First-principles data

According to r2SCAN, tetragonal AcZn$_2$VN$_4$ in I$\bar{4}$2m has a quadrupole coupling size (N) of 1.72 MHz and a highest NQR line (N) of 1.56 MHz.
According to r2SCAN, orthorhombic CaLaO(BO$_3$) in Pnma has a quadrupole coupling size (La) of 75.5 MHz, a highest NQR line (La) of 16.2 MHz, a field gradient Vzz (B) of 2.70 ×10²¹ V/m², a field gradient's asymmetry (B) of 0.03, a quadrupole coupling size (B) of 2.65 MHz and a highest NQR line (B) of 1.33 MHz.
At the r2SCAN level, rhombohedral Sr$_6$ScGa(BO$_3$)$_6$ in R$\bar{3}$ shows a quadrupole coupling size (Sc) of 7.95 MHz, a highest NQR line (Sc) of 1.70 MHz, a field gradient Vzz (Ga) of 0.28 ×10²¹ V/m², a field gradient's asymmetry (Ga) of 0.00, a quadrupole coupling size (Ga) of 1.16 MHz and a highest NQR line (Ga) of 0.578 MHz.
At the r2SCAN+rVV10 level, orthorhombic Rb$_2$CrSe$_3$ in Cmcm shows a quadrupole coupling size (Cr) of 19.4 MHz and a highest NQR line (Cr) of 9.71 MHz.
At the r2SCAN level, rhombohedral ZnHf(SO$_4$)$_3$ in R3c shows a quadrupole coupling size (Hf) of 170 MHz, a highest NQR line (Hf) of 36.3 MHz, a field gradient Vzz (S) of -3.85 ×10²¹ V/m², a field gradient's asymmetry (S) of 0.34, a quadrupole coupling size (S) of 6.46 MHz and a highest NQR line (S) of 3.29 MHz.
According to r2SCAN+U, monoclinic CuCrRuO$_6$ in Cc has a quadrupole coupling size (Cr) of 12.8 MHz, a highest NQR line (Cr) of 6.41 MHz, a field gradient Vzz (Ru) of -3.61 ×10²¹ V/m², a field gradient's asymmetry (Ru) of 0.82, a quadrupole coupling size (Ru) of 40.1 MHz and a highest NQR line (Ru) of 10.9 MHz.
At the r2SCAN level, orthorhombic Sr$_2$ScAlO$_5$ in Cmc2$_1$ shows a quadrupole coupling size (Al) of 8.01 MHz and a highest NQR line (Al) of 2.31 MHz.
At the r2SCAN+U level, triclinic Co(VO)$_2$(PO$_4$)$_2$·4H$_2$O in P$\bar{1}$ shows a quadrupole coupling size (V) of 13.4 MHz, a highest NQR line (V) of 2.88 MHz, a field gradient Vzz (P) of 0.81 ×10²¹ V/m² and a field gradient's asymmetry (P) of 0.00.
At the r2SCAN level, Co3Ge in P63/mmc shows a quadrupole coupling size (Ge) of 5.97 MHz and a highest NQR line (Ge) of 0.995 MHz.
At the r2SCAN level, hexagonal Ba$_2$Sr$_3$InAl$_5$ in P$\bar{6}$m2 shows a quadrupole coupling size (In) of 87.2 MHz and a highest NQR line (In) of 14.5 MHz.
At the r2SCAN level, CuInGa3 in P21/m shows a quadrupole coupling size (In) of 139 MHz and a highest NQR line (In) of 22.6 MHz.
According to r2SCAN+rVV10, KNaPaCl6 in P-31c has a quadrupole coupling size (Na) of 0.228 MHz, a highest NQR line (Na) of 0.114 MHz, a field gradient Vzz (Cl) of 3.03 ×10²¹ V/m², a field gradient's asymmetry (Cl) of 0.64, a quadrupole coupling size (Cl) of 5.99 MHz and a highest NQR line (Cl) of 3.19 MHz.
According to r2SCAN, HoAsO4 in I41/amd has a quadrupole coupling size (O) of 7.86 MHz and a highest NQR line (O) of 2.35 MHz.
At the r2SCAN+rVV10 level, tetragonal ordered TlI$_{0.8}$Cl$_{0.2}$ in I4 shows a quadrupole coupling size (Cl) of 0.642 MHz and a highest NQR line (Cl) of 0.321 MHz.
At the r2SCAN level, tetragonal ZrMnNiSi$_2$ in I$\bar{4}$m2 shows a quadrupole coupling size (Mn) of 19.5 MHz, a highest NQR line (Mn) of 5.35 MHz, a field gradient Vzz (Ni) of 1.59 ×10²¹ V/m², a field gradient's asymmetry (Ni) of 0.65, a quadrupole coupling size (Ni) of 6.22 MHz and a highest NQR line (Ni) of 3.32 MHz.
At the r2SCAN level, Cu2Cr3NbS8 in C2 shows a quadrupole coupling size (Nb) of 8.54 MHz and a highest NQR line (Nb) of 1.39 MHz.
At the r2SCAN+rVV10 level, trigonal Cr$_2$AsTe$_6$ in P$\bar{3}$1m shows a quadrupole coupling size (As) of 5.66 MHz, a highest NQR line (As) of 2.83 MHz, a field gradient Vzz (Te) of 35.9 ×10²¹ V/m² and a field gradient's asymmetry (Te) of 0.42.
According to r2SCAN+rVV10, monoclinic K$_2$HfBr$_4$Cl$_2$ in C2/m has a quadrupole coupling size (Hf) of 979 MHz, a highest NQR line (Hf) of 209 MHz, a field gradient Vzz (Br) of 11.7 ×10²¹ V/m², a field gradient's asymmetry (Br) of 0.28, a quadrupole coupling size (Br) of 87.6 MHz and a highest NQR line (Br) of 44.3 MHz.
At the r2SCAN level, monoclinic HfNb$_6$Mo$_2$ in C2/m shows a quadrupole coupling size (Mo) of 1.29 MHz and a highest NQR line (Mo) of 0.387 MHz.
At the r2SCAN level, orthorhombic ordered Hf$_{0.5}$Ti$_{0.5}$B$_2$ in Immm shows a quadrupole coupling size (Ti) of 14.9 MHz, a highest NQR line (Ti) of 3.19 MHz, a field gradient Vzz (B) of 0.27 ×10²¹ V/m², a field gradient's asymmetry (B) of 0.32, a quadrupole coupling size (B) of 0.270 MHz and a highest NQR line (B) of 0.137 MHz.
At the r2SCAN+rVV10 level, monoclinic C$_{17}$H$_{19}$ClN$_2$S in Pc shows a quadrupole coupling size (Cl) of 5.89 MHz and a highest NQR line (Cl) of 3.25 MHz.
At the r2SCAN+rVV10 level, triclinic C$_6$H$_6$BBrO$_2$ in P$\bar{1}$ shows a quadrupole coupling size (Br) of 542 MHz and a highest NQR line (Br) of 271 MHz.
According to r2SCAN, monoclinic RbBeUS$_4$ in P2$_1$/m has a quadrupole coupling size (Be) of 0.110 MHz and a highest NQR line (Be) of 0.057 MHz.
At the r2SCAN+U level, monoclinic SrMnP$_2$O$_7$ in P2$_1$/c shows a quadrupole coupling size (Mn) of 50.8 MHz and a highest NQR line (Mn) of 14.9 MHz.